With DFT (r2SCAN), we obtain for RuCuAl4 [C2/m, monoclinic] (+3% uniaxial strain along [100]) a volume per atom of 13.9 Å³ per atom.
Calculations on Au2CuSb [P4/mmm, tetragonal] with DFT (PBEsol) yield a volume per atom of 17.7 Å³ per atom.
Calculations on CrWN2 [Cm, monoclinic] with DFT (PBEsol) yield a volume per atom of 9.3 Å³ per atom.
Calculations on SeBr3 [Cm, monoclinic] (at 3 GPa) with r2SCAN+D3(BJ) yield a volume per atom of 27.0 Å³ per atom.